First-principles data

single Pd adatom on α-cristobalite SiO2(101) with 2.4 OSiMe3 and 2.4 OH per nm², unreacted with the surface | r2SCAN+rVV10 (remark: this method missed its lab check; may include a change of the surface itself; an atom lies within the surface; rests on an intact structure that is metastable against reacting with the surface) | adsorption energy relative to the isolated gas-phase atom (positive = exothermic): 1.89 eV
rutile SnO2 (P42/mnm), Mn on Sn's site, charge -1, spin 2, about C2h symmetry, nucleus: O with 1 Mn at 1.95 Å and 2 Sn at 2.07 to 2.08 Å, 1.95 Å from the atom with the most spin, mean of 2 alike | HSE | ¹⁷O hyperfine coupling (Axx + Ayy + Azz)/3: 2.23 MHz | ¹⁷O anisotropic hfi parameter (A∥ − a)/2: 1.92 MHz | eQV_zz/h at the ¹⁷O nucleus: 6.74 MHz | asymmetry of the EFG tensor: 0.17 | local spin population from Voronoi analysis: -0.010 electrons | s contribution to the site's PAW-sphere spin magnetisation: -0.002 electrons